DFT-r2SCAN predicts that Al4 Co1 Sc2 Si2 [I4/mmm] has a wavelength (dip in reflectance) of 470 nm and a reflectance (dip in reflectance) of 44 %.

DFT-r2SCAN gives Mo3 Ta2 Ti2 [C2/m] a wavelength (dip in reflectance) of 410 nm and a reflectance (dip in reflectance) of 53 %.

DFT-r2SCAN predicts that ScHf3S6 [C2/m] has a wavelength (dip in reflectance) of 560 nm and a reflectance (dip in reflectance) of 12 %.

DFT-r2SCAN gives Ag1 As4 La2 Pt3 [P-4m2] a wavelength (dip in reflectance) of 650 nm and a reflectance (dip in reflectance) of 42 %.

DFT-r2SCAN predicts that CaCu4Ge2 [R-3m] has a wavelength (dip in reflectance) of 430 nm and a reflectance (dip in reflectance) of 31 %.

r2SCAN+rVV10 gives Bi4 In6 Sn1 [P-6m2] a wavelength (dip in reflectance) of 610 nm and a reflectance (dip in reflectance) of 73 %.

DFT-r2SCAN predicts that Au4 Ge4 Y3 [Immm] has a wavelength (dip in reflectance) of 690 nm and a reflectance (dip in reflectance) of 48 %.

DFT-r2SCAN predicts that Au1 Co4 Nb1 [F-43m] has a wavelength (dip in reflectance) of 530 nm and a reflectance (dip in reflectance) of 55 %.